First-principles data

Formula & Space group & Case & Functional & Remark & Work function Φ [eV] \\
\hline
La-Ga-Al compound La$_4$Ga$_2$Al & R$\bar{3}$m & (10$\bar{1}$1) slab, 8.8 Å film & r²SCAN+D3(BJ) & - & 2.7 \\
La2IrPd & Fm-3m & (110) surface, 10.1 Å film & DFT-LDA & - & 2.9 \\
Cu-Zn-Ga compound CuZn$_3$Ga & Cmcm & (110) slab, 8.1 Å film & TASK & - & 4.0 \\
calcium manganese ruthenium silicide CaMnRuSi$_2$ & I$\bar{4}$m2 & (100) slab, 4.0 Å film & HISS & - & 3.5 \\
LaScPt2Ge2 & P-3m1 & (10-10) surface, 15.1 Å film & BEEF-vdW & - & 4.8 \\
chromium germanide CrGe & P6/mmm & (10$\bar{1}$0) slab, 18.6 Å film & DFT-LDA & - & 4.7 \\
Rh-Cu compound RhCu$_2$ & P$\bar{3}$m1 & (0001) slab, 12.5 Å film & OFR2 & - & 5.0 \\
Sr-In-Bi compound SrIn$_2$Bi & - & (100)-oriented film, about 10 Å thick (on the ordered crystal's own axes) & r²SCAN & - & 3.4 \\
Ru-Ni-Al compound RuNi$_2$Al$_3$ & P4/mmm & (101) slab, 8.4 Å film & BLYP & - & 3.7 \\
Ba-La compound BaLa$_4$ & I4/mmm & (101) slab, 11.0 Å film & GGA-PBEsol & - & 2.8 \\
Ba-Mg compound BaMg$_3$ & Fm$\bar{3}$m & (110) slab, 16.5 Å film & HSE & - & 2.6 \\
Pd-Zn-In compound Pd$_6$ZnIn$_5$ & C2/m & (010) slab, 6.8 Å film & GGA-PBEsol & doubtful: the k-mesh, or the interpolation on it, may be too coarse & 4.5 \\